With DFT (PBE), we obtain for VNbC2 in P-6m2, no. 187 a calculated Eg of 0.00 eV.